Simulation summary

Formula  Space group  System  Theory  Remark  Result
AgSiAs  R3m, rhombohedral  -  r2SCAN  -  magnetization M 0.00 μB/atom
K2CuP  Cmcm, orthorhombic  -  r2SCAN+rVV10  without LO-TO splitting  ω_max(Γ) 356 cm^-1
LaBiSb2O8  C2, monoclinic  -  r2SCAN  -  maximum thickness-mode coupling k_t² for longitudinal bulk acoustic waves 6.4 %; maximum longitudinal piezoelectric strain coefficient 14.0 pC/N; maximum longitudinal piezoelectric stress coefficient 1.42 C/m2; maximum e31,f 1.51 C/m2; piezoelectric voltage coefficient g33 along the direction of its maximum 71.0 mV m/N; max. harvester FoM e31,f²/ε 10.7 GPa
Na6Ga19N18  P3m1, trigonal  -  r2SCAN, for the best-conducting or the mean polarisation  -  lowest plasmon energy for the electric field along the most conductive direction or averaged over directions 2.00 eV
LaRhGe  I41md, tetragonal  -  r2SCAN  -  magnetization M 0.00 μB/atom
Pb2ScSbO6 (lead scandium antimonate)  P312, trigonal  -  HSE06  -  magnetization M 0.00 μB/atom
CaPdCd2  Cmcm, orthorhombic  -  r2SCAN  -  flat-surface solar absorptance 30 %; −ε′/ε″ (633 nm) 1.25; reflectivity R(λ = 633 nm) 75 %; visible light transmittance of a film 10 nm thick 41 %; absolute reflectance anisotropy between polarizations at 633 nm 15 points; average interband ε2 from 800 to 2500 nm 36.8
Ge2SiC3  Cmc21, orthorhombic  -  HSE06  -  calculated direct gap Eg^dir 3.30 eV
Ac2O3  P-3m1  -  a calculation of effective masses (r2SCAN on HSE06's structure, without spin-orbit coupling)  -  minimum eigenvalue of the hole effective-mass tensor 1.43 mₑ; maximum eigenvalue of the hole effective-mass tensor 2.20 mₑ; separation ΔE between the top valence band and the next lower band at the hole band edge 0.28 eV; r2SCAN minimum direct CB1–CB2 splitting near the CBM 1.45 eV; minimum splitting between the top two valence bands near the VBM 0.06 eV
AcBiTe  I4/mmm  -  PBEsol  -  magnetization M 0.00 μB/atom
Be2SiSe4  I-4, tetragonal  -  r2SCAN  -  magnetization M 0.00 μB/atom
CaPdP  P63/mmc, hexagonal  -  r2SCAN  -  volume per atom 19.9 Å³/atom
LiHfNSe  R-3m, rhombohedral  temperature: 300  Boltzmann equation in PET-MAD, on a structure that the potential relaxed and DFT didn't  -  mean lattice thermal conductivity κL at 300 K (BTE, machine learning potential) 7.82 W/(m·K); κL along the highest-κL direction (BTE, MLIP, 300 K) 9.49 W/(m·K); κL along the lowest-κ direction at 300 K (MLIP, BTE) 4.48 W/(m·K); ratio of largest to smallest principal lattice thermal conductivity at 300 K from the phonon Boltzmann equation with a machine-learnt potential 2.12; average isotopically pure lattice thermal conductivity at 300 K (BTE, machine-learning potential) 8.16 W/(m·K); phonon ⟨Γ/ω⟩ at 300 K (MLIP, BTE) 1.5 %
CuZr2Se4  Fd-3m, cubic  -  PBEsol, Reuss's bound at 300 K  -  BR (300 K, PBEsol) 81.7 GPa
KTh2Nb3O12  Cmc21, orthorhombic  window: 120 400  r2SCAN  with a line 84% as strong at 306 cm⁻¹  wavenumber of the most intense Raman band in the 120–400 cm⁻¹ region 168 cm^-1
ordered Ba0.5Sr0.5  Pm-3m, cubic  -  r2SCAN  -  density ρ 3.08 g/cm³; cohesion energy 1.90 eV per atom; total DOS at the Fermi energy 1.33 per eV per atom